Calculated properties

PtNi3 (Pmmm, #47), uniaxial strain ε = +1.6% along [010]
functional: PBEsol
density of states within about 0.2 eV of the Fermi level: 1.564 states/eV per atom
spin polarisation near the Fermi level: -71.77 %
largest spin moment on one atom: 0.730 μB
energy relative to the unstrained cell: 1.330 meV/atom
uniaxial stress, positive in tension: 2.641 GPa

Bi5SbSeTe8, two-dimensional crystal
functional: PBE
electron affinity: 4.54 eV

Ca2BiNbO6 (P4/mmm)
functional: SevenNet-l3i5 (machine-learned potential)
lowest optical phonon at the zone centre (negative if imaginary): -248.0 cm⁻¹

Er3Co5Ni6B4 (P6/mmm, #191)
functional: PBE
energy of formation: -0.46 eV/atom

InSbSe2Te (R3m)
functional: PBE+D3(BJ)
mean electron mass: 0.19 m_e

Zr3Ag4Ge2 (P-62m, #189), biaxially strained by -2% in the (0001) plane
functional: PBE
volume: 18.7 Å³/atom

LaCoF6 (P42/mcm)
functional: PBE+U
lattice constant a: 5.013 Å
lattice constant c: 8.695 Å

TiZrS2Se2 (P3m1, #156)
functional: PET-OMat-S+D3(BJ) (machine-learned potential)
lowest optical phonon at the zone centre (negative if imaginary): 35.43 cm⁻¹